{"compound": "low-density amorphous InGaZnO4 (5.53 g/cm³)", "system": "Ga atom (bonded to 4 O at 1.83 to 1.93 Å), pristine, quenched model 3", "method": "LAK on r²SCAN geometries", "remark": "such values missed their lab check; a learned potential made the glass; the sign means little, as η is near 1", "C_Q(⁷¹Ga) [MHz]": -15.6}